Simulation summary

1. P2O5 (space group Pnma), (100) surface: r²SCAN+rVV10 surface energy 0.14 J/m2
2. LaMnAlO4 (space group P3): r²SCAN+U ΔHf -3.17 eV/atom
3. LaSc3O6 (space group No. 54), ISPIN = 1: r²SCAN+rVV10 ΔHf -3.79 eV/atom
4. Li14MgF16 (space group No. 139): the RPA on the volume (on r²SCAN's orbitals) RPA equilibrium volume 8.48 Å3/atom
5. Li2IrPtCdAl3 (space group No. 25): r²SCAN+rVV10 ΔHf -0.66 eV/atom
6. Pb2MnSi2O7Br (space group No. 100): HSE06 maximum atomic magnetic moment μ_max 3.25 μB, magnetisation μ0M 0.00 T, lowest energy among non-FM spin configurations, referenced to FM -45 meV per magnetic atom
7. CrZr2AsSe4 (space group P3m1): r²SCAN+rVV10 crystal density 5.56 g cm⁻³, energy above the convex hull of competing phases 69 meV atom⁻¹, crystal binding energy relative to isolated atoms 4.91 eV/atom, DOS at EF 0.12 per eV per atom
8. TiMnCo4Ge2 (space group No. 123): r²SCAN ΔHf -0.38 eV/atom
9. In2SiTe5 (space group No. 84): r²SCAN+rVV10 magnetization M 0.00 Bohr magnetons per atom
10. LiBC (space group P63/mmc): r²SCAN modulus of rigidity 140 GPa, modulus of elasticity in tension 324 GPa
11. RuCuZn2 (110) (space group No. 63): r²SCAN work function Φ 4.72 eV
12. CoNi5Si3 (space group Pnma): r²SCAN (remark: the magnetic order is undecided) maximum atomic magnetic moment μ_max 0.97 μB, magnetisation μ0M 0.00 T, modulus of the electron spin polarization P(EF) 0.00 %, lowest energy among non-FM spin configurations, referenced to FM -1 meV per magnetic atom